First-principles data

Compound; Symmetry; Functional; Result
MgZr3Ti2; P4/mmm, no. 123; r2SCAN meta-GGA; "ε2^inter(3 eV) 13; ε2^inter(5 eV) 7.0"
Mg2Pt5Sn; Pbam; r2SCAN meta-GGA; "ε2^inter(3 eV) 12; ε2^inter(5 eV) 6.4"
CaPtZn2; Cmcm, no. 63; r2SCAN meta-GGA; "ε2^inter(0.5 eV) 66; ε2^inter(0.75 eV) 43; ε2^inter(1 eV) 43; ε2^inter(1.25 eV) 33; ε2^inter(1.5 eV) 26; ε2^inter(2 eV) 16"
Nb; P63/mmc; r2SCAN meta-GGA; "ε2^inter(3 eV) 20; ε2^inter(5 eV) 15"
BaCu3Zn2; Cmcm; r2SCAN meta-GGA; "ε2^inter(3 eV) 7.8; ε2^inter(5 eV) 4.0"
WFe2Zn; Fm-3m, no. 225; r2SCAN meta-GGA; "ε2^inter(0.5 eV) 53; ε2^inter(0.75 eV) 46; ε2^inter(1 eV) 35; ε2^inter(1.25 eV) 31; ε2^inter(1.5 eV) 32; ε2^inter(2 eV) 26"
Rh2AgZn9; P4/mmm, no. 123; r2SCAN meta-GGA; "ε2^inter(0.5 eV) 68; ε2^inter(0.75 eV) 58; ε2^inter(1 eV) 49; ε2^inter(1.25 eV) 36; ε2^inter(1.5 eV) 20; ε2^inter(2 eV) 13"
Sr2NiAs3; Fmmm, no. 69; r2SCAN meta-GGA; "ε2^inter(0.5 eV) 31; ε2^inter(0.75 eV) 13; ε2^inter(1 eV) 12; ε2^inter(1.25 eV) 9.6; ε2^inter(1.5 eV) 11; ε2^inter(2 eV) 13"